PBE0-D3(BJ)//ωB97X-D3(BJ) run on the gas-phase ion-pair formation e⁻ + MoF(OH) → MoF⁺ + OH⁻ + e⁻ (remark: not checked against measurements) finished: thermochemical threshold energy at 0 K = 10.54 eV
r2SCAN-D4/SMD//B3LYP-D4 with no outer waters run on the aqueous equilibrium [Cu(H2O)4]⁺ + CHO2⁻ ⇌ [Cu(CHO2)(H2O)2] + 2 H2O, ligand, in any protonation state: formate (remark: the same calculation in ωB97M-V/SMD missed its lab check; the method's mean absolute error on like measurements is 8.8 log units) finished: log10 of the binding constant at 25 °C = 7.9
harmonic transition-state theory on optB88-vdW//rev-vdW-DF2 run on the reaction Co(PF3)* → Co* + PF3* on Al/Co-terminated CoAl(110) (remark: the same calculation in rev-vdW-DF2 missed its lab check on barriers; the saddle has no imaginary mode on a rigid slab; an earlier saddle may be higher; the saddle is mainly another motion than the bond's breaking) finished: log10 of the forward rate constant in s⁻¹ (200 °C) = 12.6, log10 of the forward rate constant in s⁻¹ (300 °C) = 12.6, log10 of the forward rate constant in s⁻¹ (400 °C) = 12.5
r²SCAN run on InGaZnO4 quenched into the amorphous state at 3 K ps⁻¹, O atom (neighbours Ga at 1.87 Å (which has 5 O), Zn at 2.05 Å (4 O), In at 2.14 Å (6 O), Zn at 2.17 Å (5 O); 3.65 Å from the defect) at interstitial H (charge -1; as H on metal; nearest metals In at 1.9 Å, Zn at 1.9 Å, Zn at 2.5 Å, In at 3.2 Å and In at 3.3 Å) (remark: not checked against measurements; a learned potential made the glass; usually not the lowest form at this charge; includes a lasting rearrangement of the glass; without the cell's charged background, about 0.2 eV higher per unit of positive charge; with the core hole its sign may differ) finished: initial-state O 1s binding-energy shift (relative to its element's mean in the defect-free film) = -0.88 eV, initial-state O 1s binding-energy shift (relative to the same atom without the defect) = -0.46 eV
PBE0-D3(BJ)/SMD//B3LYP-D4 run on the aqueous cleavage of the Si-O bond of SiF3-OSi(OH)3 (a cluster model of SiO2) by water (helped by H2SO4), 3 further explicit waters, etchant at 1 mol/L, its parts already together, associative path (remark: this method missed its lab check; no saddle was found, so a constrained structure stands in for it) finished: Gibbs energy of the first transition state relative to the separated reactants (Si-O forms, 25 °C) = 25.9 kJ/mol
r2SCAN+rVV10 run on strontium-doped tetragonal Hf0.5Zr0.5O2 (space group P42/nmc) with Sr on 6.25% of its cation sites and compensating vacancies on 3.12% of its O sites, in-plane cell vectors of the polar phase's (111) plane scaled by -2% biaxial strain, own orientation of lowest energy, one special quasi-random Hf15Zr15Sr2O62 cell (remark: the tetragonal cell is distorted, and is tetragonal only on average) finished: mean Bader charge of Sr = 1.60 e, mean Bader charge of Hf = 2.72 e, mean Bader charge of Zr = 2.69 e, mean Bader charge of O = -1.36 e
HSE06 on r2SCAN+rVV10 geometries run on a free-standing (111) film of 4 cation layers cut from cubic P-43m HfO2, bare, held to its symmetry (remark: not checked against measurements; keeps its phase only while its symmetry is held; the k-mesh can miss a band edge) finished: ionisation energy (face with the higher vacuum level) = 7.77 eV, ionisation energy (face with the lower vacuum level) = 7.72 eV, electron affinity (face with the higher vacuum level) = 2.15 eV, electron affinity (face with the lower vacuum level) = 2.11 eV, calculated band gap (counting any surface states) = 5.62 eV
r²SCAN run on Cu (space group Fm-3m), Cu vacancy at the top of the slip by 1/2[1-10] on (110) (remark: not checked against measurements) finished: segregation energy (on the site nearest the fault plane, negative if bound) = -0.925 eV
r²SCAN run on RuSi (space group Pm-3m), H bound to the Ru vacancy, H neighboring 1 Ru and 4 Si, vacancy creation included, reference states: H2(g) for added H, elemental ruthenium for removed Ru (remark: not checked against measurements) finished: solution energy (without zero-point energy) = 2.89 eV, solution energy (with zero-point energy) = 2.95 eV
rev-vdW-DF2 run on bond cleavage in MoO2* forming MoO* + O* on Si-terminated tetragonal MoSi2(112) after preadsorption of 12.1 O atoms nm⁻², surface cell area 1.24 nm² (remark: this method puts whole depositions too far uphill; the surface itself rearranges; the layer rearranges into a higher form than its reference, and a lower one may exist; an adsorbed atom has sunk below the surface; the layer has a lower arrangement that the search missed; may include a further rebuilding of the surface; the products may have a lower form, or attract) finished: reaction energy (each species adsorbed separately) = 0.31 eV
transition-state theory on rev-vdW-DF2//r2SCAN+rVV10 run on bare (0001) face of ruthenium, reaction SiH2(NEt2)2 → C8H21N2Si* + H* (by C-H scission; SiH2(NEt2)2 = bis(diethylamino)silane), 1.57 nm² periodic slab, gas held at 10 Pa (remark: this method missed its lab check on sticking probabilities; a lower path may exist; other bonds change too; with estimated vibrations) finished: log10 of the net rate per site in s⁻¹, ignoring competing reactions (150 °C) = 4.3, log10 of the net rate per site in s⁻¹, ignoring competing reactions (250 °C) = 4.2, log10 of the net rate per site in s⁻¹, ignoring competing reactions (350 °C) = 4.2, log10 of the net rate per site in s⁻¹, ignoring competing reactions (450 °C) = 4.2
r²SCAN run on interstitial N at the coincidence interface of Si-terminated CoSi2(111) with Ta-terminated WC-type TaN(0001), one solute atom per 0.86 nm², matched at 7:12 surface cells, rotated by 10.9°, TaN strained by -2.2% and -2.2% (remark: this method missed its lab check; an idealized interface, with no sites tried inside the TaN; the conductor would break within itself first) finished: Rice-Wang change in the work of separation per solute atom (negative if embrittling) (solute on the CoSi2 fracture surface) = 1.34 eV, change in the work of separation per area (solute on the CoSi2 fracture surface) = 0.25 J/m²
r²SCAN run on cubic In2O3, complex of a vacancy on the oxygen sublattice and substitutional silicon on the indium site, charge state +3, at the In site coordinated by 6 O at 2.13–2.23 Å (remark: such values missed their lab check) finished: initial-state O 1s binding-energy shift from the perfect crystal (mean over 2 atoms 3.5 Å from the defect's centre) = 1.17 eV, initial-state O 1s binding-energy shift from the perfect crystal (one atom 3.8 Å from the defect's centre) = 1.11 eV, initial-state O 1s binding-energy shift from the perfect crystal (one atom 4.1 Å from the defect's centre) = 0.98 eV, initial-state O 1s binding-energy shift from the perfect crystal (one atom 4.2 Å from the defect's centre) = 0.91 eV
GGA-PBEsol run on HfO2 (polar orthorhombic Pca2₁) doped with Sc on 12.5% of the cation sublattice and charge-balanced by vacancies on 3.12% of O sites, mechanically free, single Hf28Sc4O62 SQS, monodomain, long axis as 1, polarization as 3, sign of P taken from the fluorite reference (remark: not checked against measurements) finished: piezoelectric constant d33 = -1.5 pm/V, piezoelectric constant d31 = -1.2 pm/V, piezoelectric constant d32 = -1.6 pm/V, piezoelectric constant d15 = -0.9 pm/V, piezoelectric constant d24 = 8.1 pm/V, piezoelectric constant d33,f of a clamped film (along c) = -2.37 pm/V
PBE0-D3(BJ)/SMD//B3LYP-D4 run on aqueous-phase Ge–H bond cleavage by H2O in a GeH(GeH3)F–H cluster representing germanium, in neat water with 3 additional explicit waters, associative route (remark: this method missed its lab check; no saddle was found, so a constrained structure stands in for it) finished: Gibbs energy of the first transition state relative to the separated reactants (Ge-O forms, 25 °C) = 24.4 kJ/mol
r2SCAN+rVV10 run on one In atom on free-standing graphene with a Stone-Wales defect, where the atom settles on the sheet (remark: the atom heals the defect) finished: Bader charge of In = 0.63 e, shortest In-C distance = 2.66 Å
HSE run on wurtzite GaN (space group P63mc), substitutional gold on the gallium site, most stable configuration of each charge state (remark: a doubtful electronic state; not checked against measurements) finished: change in formation energy at a hydrostatic volume change of -1.5% (charge -1, Fermi level at the valence band top) = 161 meV, change in formation energy at a hydrostatic volume change of +1.5% (charge -1, Fermi level at the valence band top) = -158 meV, change in formation energy at +2% biaxial strain in the (001) plane (charge -1, Fermi level at the valence band top) = -501 meV, change in formation energy at -1% strain under uniaxial stress along [100] in the most favourable orientation (charge -1, Fermi level at the valence band top) = 13 meV, change in formation energy at +1% strain under uniaxial stress along [100] in the most favourable orientation (charge -1, Fermi level at the valence band top) = -117 meV
BEEF-vdW on rescaled rev-vdW-DF2 geometries run on Ta_Al defect 2.2 Å beneath the Al/Rh-terminated (110) surface of RhAl (remark: the same calculation in rev-vdW-DF2 missed its lab check on pure metals) finished: substitution energy (Ta taken from solid Ta, Al returned to solid Al) = 1.12 eV, segregation energy (from the like site 4.3 Å deep, negative if this site is favored) = -0.45 eV
RPBE//rev-vdW-DF2 run on surface reaction NiI2_ads → NiI_ads + I_ads on NiAl(110), Al/Ni termination finished: activation barrier from the adsorbed reactant = 0.47 eV
ωB97M-V//r2SCAN+rVV10 run on amorphous Si3N4 with 4.3 NH2 and 4.3 NH per nm², reaction Ru(tmm)(CO)3 → Ru(tmm)(CO)2* + CO (Ru(tmm)(CO)3 = tricarbonyl(trimethylenemethane)ruthenium) at a full inhibitor layer of methanesulfonic acid (bound by MeSO3H + NH2* → CH3SO3* + NH3; 3.4 per nm²), less one molecule per cell,, 1.16 nm² cell (remark: not checked against measurements; an unconfirmed saddle; its edge-sharing tetrahedra may be unusually reactive; one patch of a glass that a learned potential made; the slab has a lower form) finished: transition-state energy (relative to the separated reactants) = 1.05 eV, activation barrier (from the adsorbed state) = 1.76 eV, shift of the transition-state energy by the inhibitor (inhibited less uninhibited surface, each at its best site) = 0.20 eV
ωB97M-V//r2SCAN+rVV10 run on SnF4(001), reaction Sn* + 4 F* + 4 SiCl4(g) → Sn vacancy + SnCl4(g) + 4 SiFCl3(g) at a top Sn atom (originally bonded to 6 F), 1.65 nm² surface cell (remark: r2SCAN+rVV10 missed its lab check on which materials etch) finished: overall reaction energy per atom removed = 0.63 eV
LAK on r2SCAN geometries run on a-In–Ga–Zn–O with cation ratio In:Ga:Zn = 5:1:3, Zn atom (bonded to 4 O at 1.94 to 2.03 Å), quenched sample no. 3, free of defects (remark: such values missed their lab check; a learned potential made the glass) finished: quadrupole coupling C_Q of ⁶⁷Zn = 21.4 MHz
B2GP-PLYP-D3(BJ)//ωB97X-D3(BJ) run on gas-phase dissociative ionization e⁻ + Te(SiMe3)F → TeF + SiMe3⁺ + 2 e⁻ (remark: not checked against measurements) finished: thermochemical threshold energy at 0 K = 9.01 eV
r2SCAN+rVV10 run on In3AlAs4 (space group P-43m), substitutional molybdenum on the indium site, ordered alloy finished: Bader charge of the Mo atom (defect charge +1) = 0.96 e